PBEsol (partly with r2SCAN force constants) + T-matrix predicts that Zn on C's site in C (space group Fd-3m) (charge +1, 3 unpaired electrons) (remark: not checked against measurements; leaves out scattering by the defect's spin or reorientation; from a small supercell, whose images affect the defect strongly) has a lowest resonant phonon-scattering frequency (sharp or broad, from the scattering phase shifts) of 7.0 THz.
r2SCAN + T-matrix gives a vacancy on Si's site in 3C-SiC (space group F-43m) (charge +2) (remark: not checked against measurements; the defect's scattering is probably a little low; a charged defect's resonance can depend on the cell's size; the change in the bonds probably reaches beyond the atoms calculated; rough, as its electronic state depends on the k-points; a lower structure may have been missed; this charge state may not be the stable one) a lowest resonant phonon-scattering frequency (sharp or broad, from the scattering phase shifts) of 12 THz.
HSE06 (partly with r2SCAN force constants) + T-matrix predicts that Ru on Si's site in zinc-blende GeSi (space group F-43m) (ordered model, neutral) (remark: not checked against measurements; from a small supercell, whose images affect the defect strongly; the real, disordered material conducts heat much less well) has a lowest resonant phonon-scattering frequency (sharp or broad, from the scattering phase shifts) of 2.3 THz.
HSE06 (partly with r2SCAN force constants) + T-matrix predicts that Ga-site La in GaN (zero net charge) (remark: not checked against measurements; from a small supercell, whose images affect the defect strongly) has a lowest resonant phonon-scattering frequency (sharp or broad, from the scattering phase shifts) of 2.6 THz.
HSE06 (partly with r2SCAN force constants) + T-matrix predicts that Al-site Pb in AlN (charge state +1) (remark: not checked against measurements; the defect's scattering is probably a little low; a charged defect's resonance can depend on the cell's size; from a small supercell, whose images affect the defect strongly) has a lowest resonant phonon-scattering frequency (sharp or broad, from the scattering phase shifts) of 3.1 THz.
HSE06 (partly with r2SCAN force constants) + T-matrix predicts that Zn-site Sb in ZnInGaO₄ (space group #160) (ordered model, q = +1) (remark: not checked against measurements; the defect's scattering is probably a little low; a charged defect's resonance can depend on the cell's size; the real, disordered material conducts heat much less well) has a lowest resonant phonon-scattering frequency (sharp or broad, from the scattering phase shifts) of 1.5 THz.
HSE06 (partly with r2SCAN force constants) + T-matrix predicts that interstitial C in GaP (+1 charge state with 1 unpaired e⁻) (remark: not checked against measurements; the defect's scattering is probably a little low; a charged defect's resonance can depend on the cell's size; leaves out scattering by the defect's spin or reorientation; from a small supercell, whose images affect the defect strongly) has a lowest resonant phonon-scattering frequency (sharp or broad, from the scattering phase shifts) of 2.4 THz.
r2SCAN + T-matrix predicts that B-site Hf in zinc-blende BN (charge state +1) (remark: not checked against measurements; the defect's scattering is probably a little low; a charged defect's resonance can depend on the cell's size) has a lowest resonant phonon-scattering frequency (sharp or broad, from the scattering phase shifts) of 3.6 THz.